Simulation summary

When CaWO4 (I41/a) is calculated with DFT-r2SCAN, the high-frequency dielectric constant is 3.61. In the lab, it shows an electronic permittivity of 3.5 (single crystal, along c).